Computed values

crystal  symmetry  system  functional  remark  log tracer diffusion coefficient of Cu (or its upper limit) at 600 K in the perfect crystal [log₁₀ of cm²/s]
Cu3Zr2N2S3  R3m  element: Cu, temperature: 600, vacancies: 0  PET-MAD corrected by r²SCAN, by classical dynamics  an upper limit  -7.71